Calculated properties

At the HSE06-D3(BJ) on r2SCAN+rVV10 geometries level, one S atom on free-standing monolayer h-BN with a Stone–Wales defect (final site on arrival from the upper side of the relaxed defect, whose faces are inequivalent) (remark: bonds of the sheet break open; the atom heals the defect) shows a calculated gap between the filled and empty levels at Γ (in a periodic sheet of 72 atoms) of 4.27 eV.
At the r2SCAN+rVV10 level, one Br atom on suspended monolayer hexagonal BN with a hexavacancy of one ring (where the atom lands) shows a calculated gap between the filled and empty levels at Γ (in a periodic sheet of 66 atoms) of 1.21 eV.